Calculated properties

formula; symmetry; theory; formation energy [eV atom⁻¹]
rhombohedral K4Ge2Os2O11; #166; r2SCAN; -1.6